Computed values

Within r²SCAN on HSE06 geometries, Ca on Al's site next to Ge on Al's site in wurtzite AlN in P63mc (charge +1, spin 1/2, about C1 symmetry, nucleus: N with 3 Al at 1.90 to 1.94 Å and 1 Ca at 2.21 Å, with the most spin) is found to have a ¹⁴N nuclear quadrupole coupling constant of 4.68 MHz and a Voronoi atomic spin population ρ of 0.703 electrons.

Si-site Ni in sinoite (disilicon dinitride oxide) (charge -1, spin 3/2, about C1 symmetry, nucleus: N with 2 Si at 1.68 Å and 1 Ni at 1.87 Å, 1.87 Å from the atom with the most spin) was studied in r²SCAN on HSE06 geometries, where its ¹⁴N nuclear quadrupole coupling constant equals -1.48 MHz and its Voronoi atomic spin population ρ equals 0.211 electrons.

Within r²SCAN on HSE06 geometries, B-site Mg in h-boron nitride (at the measured lattice, charge 0, spin 1/2, about C1 symmetry, nucleus: N with 2 B at 1.39 to 1.41 Å and 1 Mg at 1.93 Å, 2.72 Å from the atom with the most spin) is found to have a ¹⁴N nuclear quadrupole coupling constant of -1.82 MHz and a Voronoi atomic spin population ρ of 0.200 electrons.

The Cd–Mn complex ($\mathrm{Cd_{Ga}}$–$\mathrm{Mn_{Ga}}$) in wurtzite gallium mononitride (charge -1, spin 2, about Cs symmetry, nucleus: N with 1 Mn at 1.87 Å, 2 Ga at 1.90 Å and 1 Cd at 2.22 Å, 1.87 Å from the atom with the most spin) was studied in PBEsol on HSE06 geometries (remark: the sign means little, as η is near 1), where its ¹⁴N nuclear quadrupole coupling constant equals 1.01 MHz.

Within r²SCAN on HSE06 geometries, the C–Hf complex ($\mathrm{C_{Si}}$–$\mathrm{Hf_{Si}}$) in β-trisilicon tetranitride (charge -1, spin 1/2, about Cs symmetry, nucleus: N with 3 Si at 1.73 to 1.75 Å, 3.84 Å from the atom with the most spin, mean of 2 alike) is found to have a ¹⁴N nuclear quadrupole coupling constant of -2.29 MHz and a Voronoi atomic spin population ρ of 0.010 electrons.